With optB88-vdW//r2SCAN+rVV10, we obtain for an inhibitor layer of (dimethylamino)trimethylsilane (bound by SiMe3(NMe2) + H* → SiC3H9* + C2H7N) on wurtzite CoO(0001) with 5.7 bridging OH per nm² (a model of cobalt's native oxide) (1.40 nm² cell) (remark: r2SCAN+rVV10 missed its lab check on layers' densities and losses; this layer may not form; this method nearly closes the oxide's gap) a saturation coverage, until sites run out or further molecules gain over 0.5 eV less than the first of 2.8 molecules per nm².